| Crystal | Symmetry | System | Theory | Remark | Result |
|---|---|---|---|---|---|
| bare Ru(0001) surface | - | (ethylcyclopentadienyl)(pyrrolyl)ruthenium adsorbed, A = 1.01 nm² per cell | transition-state theory on optB88-vdW//r2SCAN+rVV10 | not checked against measurements; crowded by its periodic images; the adsorbed molecule has a nearly broken bond | Arrhenius activation energy of molecular desorption (250 °C) 3.86 eV; log10 of the rate constant of molecular desorption in s⁻¹ (150 °C) -27.4; log10 of the rate constant of molecular desorption in s⁻¹ (250 °C) -18.6; log10 of the rate constant of molecular desorption in s⁻¹ (350 °C) -12.6; log10 of the rate constant of molecular desorption in s⁻¹ (450 °C) -8.3 |
| gas-phase dissociative ionization e⁻ + TaF4(NHtBu) → TaF3(NHtBu)⁺ + F + 2 e⁻ | - | - | r2SCAN-D4//ωB97X-D3(BJ) | not checked against measurements | thermochemical threshold energy at 0 K 12.37 eV |
| unsupported 6-cation-layer Hf0.5Zr0.5O2 (100) slab cleaved from the monoclinic P21/c phase | - | Hf/Zr in alternate layers, double-sided adsorption, 1 NH3 per side, cell area 27 Å² | PBEsol on r2SCAN+rVV10 geometries | not checked against measurements; sensitive to the arrangement of H | magnitude of the difference between its faces' vacuum levels 0.00 eV |
| reaction TaF5(g) + 5/3 (CH3)3CNH2(g) → TaN(s) + 5/3 CH3C(CH2)CH3(g) + 1/3 N2(g) + 5 HF(g) | - | - | rev-vdW-DF2 | this method missed its lab check, putting depositions too far uphill | electronic reaction energy 5.25 eV; reaction free energy with each gas at 1 bar (200 °C) 2.09 eV; reaction free energy with each gas at 1 bar (300 °C) 1.50 eV; reaction free energy with each gas at 1 bar (400 °C) 0.91 eV |
| GaAs | F-43m | ordered substitutional alloy with Sb occupying 1/4 of the As sites, P-43m Ga4As3Sb cell, zero net charge, [111] tensile loading, transverse and shear stresses relaxed | r2SCAN | - | strain energy (at 15% tensile strain) 165.9 meV/atom; strain energy (at 16.2% tensile strain) 187.3 meV/atom; strain energy (at 17.5% tensile strain) 208.1 meV/atom |
| TiN (100), bare | - | reaction [C6H5S]* + Ru(EtCp)2 → EtCp* + [C6H5S]Ru(EtCp) (Ru(EtCp)2 = bis(ethylcyclopentadienyl)ruthenium) at a full inhibitor layer of benzenethiol (bound by PhSH → C6H5S* + ½ H2; 2.8 per nm²), less one molecule per cell,, A = 1.78 nm² per cell | r2SCAN+rVV10 | not checked against measurements | reaction energy (from the separated reactants to the separated products) 3.06 eV |
| amorphous InGaZnO4 of low density (4.75 g/cm³) | - | O atom (bonded to 2 In and 1 Ga; 3.20 Å from the defect) at an O vacancy holding one H (charge +1; as H on metal; the missing O was bonded to 3 In; nearest metals In at 2.0 Å, In at 2.2 Å, In at 2.3 Å, Ga at 3.2 Å and Zn at 3.6 Å) | LAK on r2SCAN geometries | such values missed their lab check; a learned potential made the glass | quadrupole coupling C_Q of ¹⁷O 4.32 MHz |
| Ir | Fm-3m | randomly distributed B interstitials, concentration of 2.9 per 100 host sites | r2SCAN on PBEsol geometries | - | density of states at the Fermi level 0.85 states/(eV atom) |
| C40 TaSi2 | P6222 | (11-20) top surface, current in that plane and perpendicular to [0001], single crystal with fully diffuse surfaces | r2SCAN + a Boltzmann size-effect model | not checked against measurements; its bulk resistivity comes from a calculation that missed its lab check | square-wire resistivity at 295 K (5 nm wide) 75.4 μΩ cm; square-wire resistivity at 295 K (10 nm wide) 55.6 μΩ cm; square-wire resistivity at 295 K (20 nm wide) 46.0 μΩ cm |
| bare Cu(111) surface | - | reaction C2H5O* + H2 → EtOH + H* at a full inhibitor layer of ethanol (bound by EtOH → C2H5O* + ½ H2; 4.7 per nm²), A = 1.48 nm² per cell | r2SCAN+rVV10 | this method missed its lab check on layers' densities and losses | activation barrier (from the adsorbed state) 0.44 eV; transition-state energy (relative to the separated reactants) 0.42 eV; reaction energy (from the separated reactants to the adsorbed products) -0.48 eV; reaction energy (from the separated reactants to the separated products) 0.17 eV; desorption energy of the gaseous product 0.64 eV |
| amorphous indium zinc oxide with an atomic In:Zn ratio of 1:2 | - | Zn atom (neighbours O at 1.92, 1.94, 2.06 and 2.09 Å; H at 1.94 Å; nearest metal Zn at 2.71 Å; 1.94 Å from the defect) at interstitial H (charge 0; as H on metal; nearest metals Zn at 1.8 Å, Zn at 1.8 Å, Zn at 1.9 Å, Zn at 2.8 Å and In at 3.2 Å) | HSE06 on r2SCAN geometries | a learned potential made the glass; this form is never the stable one in HSE06 | net s spin on the atom (in its PAW sphere) -0.005 electrons; net p spin on the atom (in its PAW sphere) 0.000 electrons; net d spin on the atom (in its PAW sphere) 0.021 electrons |
| the reaction NbBr2* → NbBr* + Br* on Si-terminated NbSi2(10-12) | - | - | harmonic transition-state theory on optB88-vdW//rev-vdW-DF2 | the same calculation in rev-vdW-DF2 missed its lab check on barriers | log10 of the backward rate constant in s⁻¹ (300 °C, per site at unit coverages) 9.1 |
| bare W(110) surface | - | (cyclopentadienyl)tris(dimethylamido)hafnium adsorbed on a full inhibitor layer of (dimethylamino)trimethylsilane (bound by SiMe3(NMe2) → SiC5H14N* + ½ H2; 2.0 per nm²), less one molecule per cell,, A = 1.48 nm² per cell | rev-vdW-DF2//r2SCAN+rVV10 | not checked against measurements | molecular adsorption energy (negative if bound) -1.85 eV |
| an isolated pair of neutral C and Ca atoms | - | lowest electronic state found, spin-unrestricted | scalar-relativistic r2SCAN | - | net number of unpaired spins (0.6 Å apart) 0.00; net number of unpaired spins (0.7 Å apart) 0.00; net number of unpaired spins (0.8 Å apart) 0.00; net number of unpaired spins (0.9 Å apart) 0.00; net number of unpaired spins (1 Å apart) 0.00; net number of unpaired spins (1.1 Å apart) 0.00 |
| a-HfO2 (6.7 OH/nm²) | - | reaction O-H* + HfCp2Cl2 → O-Hf(C5H5)2Cl* + HCl (HfCp2Cl2 = dichlorobis(cyclopentadienyl)hafnium) at a full inhibitor layer of (dimethylamino)trimethylsilane (bound by SiMe3(NMe2) + H* → SiC3H9* + C2H7N; 2.5 per nm²), 1.19 nm² surface unit cell, gas-phase pressure of 10 Pa | transition-state theory on HSE06-D3(BJ)//r2SCAN+rVV10 | not checked against measurements; one patch of a glass that a learned potential made; with estimated vibrations | log10 of the net rate per site in s⁻¹, ignoring competing reactions (150 °C) -18.3; log10 of the net rate per site in s⁻¹, ignoring competing reactions (250 °C) -14.5; log10 of the net rate per site in s⁻¹, ignoring competing reactions (350 °C) -12.0 |
| Zr at the Σ9 (221)[1-10] symmetric tilt grain boundary in bcc Mo | - | one solute atom per 0.89 nm² | RPBE | the same calculation in r2SCAN missed its lab check | segregation energy from a substitutional site in bulk Mo (negative if bound) (most stable site) -1.34 eV |
| regular O atom near the a-HfO2/a-InGaZnO4 interface | - | 0.8 Å into the amorphous HfO2 from interface 1, total charge +1, reaction: O-H → H on another O, sought towards the channel's middle | HISS + transition-state theory with a kT/h prefactor | one path at one site in one model; may include a change elsewhere in the stack; not checked against measurements | log10 of the zero-point-corrected forward rate per second (at 125 °C) 10.8; log10 of the zero-point-corrected forward rate per second (at 400 °C) 11.9 |
| an extra Rh atom in amorphous Al2O3 | - | charge 0, mean over cells | PBEsol on r2SCAN geometries | not checked against measurements; a learned potential made the glass | barrier to migrate 10 Å from its lowest site 2.30 eV |
| CuAu-I ordered InGaAs2 | - | As on the In site (As_In), atomically ordered alloy, global-minimum geometry for each charge state q | HSE06 | not checked against measurements | relaxation volume (charge +2, Fermi level at the valence band top) -2.4 Å³; relaxation volume (charge +2, Fermi level at the conduction band bottom) 30.9 Å³; slope of the formation energy with tensile biaxial strain in the (001) plane (charge +2, Fermi level at the valence band top) -75 meV/%; slope of the formation energy with tensile strain under uniaxial stress along [100] of the tetragonal cell (charge +2, Fermi level at the valence band top) -37 meV/% |
| pristine Rh(111) | - | C atom (in C2CoNO3; bonded to O and Co, and to Rh of the surface; one of 2 alike) of reacted Co(CO)3(NO) (split into C2CoNO3 (on Rh) and CO (on Rh)), surface coverage 1.01 nm⁻² | RPBE ΔSCF on r2SCAN+rVV10 geometries | its lab check passed, but had no case like this; other products may be lower | core-level C 1s binding energy (from the Fermi level, calibrated to one measured line) 285.47 eV |
| Li adatom on free-standing bicrystalline graphene with a pentagon-heptagon tilt boundary, θ = 21.8° | - | - | RPBE on r2SCAN+rVV10 geometries | the same calculation in r2SCAN+rVV10 missed its lab check | binding energy (at its deepest site, against the free atom, positive if bound) 1.47 eV; energy relative to the free atom (at the transition state for passing through) 2.03 eV; energy relative to an adatom on the pristine sheet (at its deepest site) -0.44 eV; energy relative to an adatom on the pristine sheet (at the transition state for passing through) 3.06 eV |
| CH3CH2CH3 adsorbed on Ru/Si-terminated CsCl-type RuSi(110) | - | - | rev-vdW-DF2 | this method missed its lab check on binding energies | harmonic free energy of adsorption at 10 Pa (200 °C) 0.71 eV; harmonic free energy of adsorption at 10 Pa (300 °C) 0.93 eV; harmonic free energy of adsorption at 10 Pa (400 °C) 1.14 eV |
| gas-phase reaction [Sr(OH)2]2 → 2 Sr(OH)2 | - | - | r2SCAN-D4//PBE0-D3(BJ) | not checked against measurements | dissociation enthalpy at 298 K 246.1 kJ/mol |
| diamond cubic Si | Fd-3m | Ga on Si's site next to Pt on Si's site, net spin 0 μB at charge +1 and 1 μB at charge 0 | HISS | such values missed their lab check | relaxation energy (charge +1, from the geometry of charge 0) 0.17 eV; Huang Rhys factor (charge +1, from the geometry of charge 0) 12; effective phonon energy (charge +1, along the +1/0 configuration coordinate) 14 meV; relaxation energy (charge 0, from the geometry of charge +1) 0.17 eV; Huang Rhys factor (charge 0, from the geometry of charge +1) 12; effective phonon energy (charge 0, along the +1/0 configuration coordinate) 14 meV |
| zinc-blende phase of Al0.67Sc0.33N in which zinc substitution for 18.8% of the cations is compensated by vacancies on 6.25% of the nitrogen sublattice | - | fully relaxed, single Al23Sc16Zn9N45 SQS | r2SCAN+rVV10 | - | effective coordination number of Al 3.8; mean bond length of Al 1.898 Å; effective coordination number of Sc 3.9; mean bond length of Sc 2.072 Å; effective coordination number of Zn 3.2; mean bond length of Zn 1.967 Å |
| monoclinic HfO2(001)/amorphous SiO2 stack | - | Si atom (bonded to 4 O at 1.60 to 1.65 Å; 3.5 Å from the defect's centre; 4.3 Å into the amorphous SiO2 from the interface) at interstitial H (charge +1; 6.7 Å into the amorphous SiO2 from the interface) in a stack | HSE06 ΔSCF | atoms' shifts narrowly missed their lab check; one small model of the interface; the frozen core made Si's shifts 12% too large in test molecules | core-level Si 2p binding-energy shift (relative to the same atom without the defect) 0.82 eV |
| gas-phase dissociative electron attachment e⁻ + CoCl2(py) → CoCl(py)⁻ + Cl | - | py: pyridine | PBE0-D3(BJ)//ωB97X-D3(BJ) | not checked against measurements; a ground state's spin is unsure | thermochemical threshold energy at 0 K 2.78 eV |
| Sc-doped polar orthorhombic HfO2 (Pca2₁) with Sc on 6.25% of cation sites and charge-compensating vacancies on 1.56% of O sites | - | (001) film, -3% biaxial strain, Hf30Sc2O63 SQS cell, homogeneous polarization switching via the tetragonal phase | r2SCAN | not checked against measurements | switching barrier 69.2 meV per formula unit; energy of the reversed state relative to the start, with the dopants left in place 7.0 meV per formula unit; spontaneous polarization (half the charge switched along c) 57.7 μC/cm² |
| electron-attachment-induced dissociation of gaseous InH into H⁻ and a neutral indium atom | - | - | CCSD(T)//ωB97X-D3(BJ) | not checked against measurements | thermochemical threshold energy at 0 K 1.74 eV |
| gas-phase dissociative ionization e⁻ + HfCpF → HfCp⁺ + F + 2 e⁻ | - | - | CCSD(T)//ωB97X-D3(BJ) | not checked against measurements; a ground state's spin is unsure | thermochemical threshold energy at 0 K 12.96 eV |
| Zn2SnO4 | P4_122 | Er dopant on a Zn site (Er_Zn), 4c site, 4-fold coordinated by oxygen, average site–O distance 1.99 Å | HSE06 + a hydrogenic model with r2SCAN's band mass | the host's gap may be too narrow; this method missed its lab check; 4f levels left out | transition level above valence band (+1/0) 3.30 eV; transition level below conduction band (+1/0) 0.03 eV |
| Al0.75Sc0.25N (wurtzite), La content 8.33% of cation sites | - | (0001) film, in-plane biaxial strain -1%, a single quasi-random Al32Sc12La4N48 configuration | PBEsol | the same calculation in r2SCAN+rVV10 missed its lab check | optical permittivity perpendicular to c 5.78; optical permittivity along c 5.95 |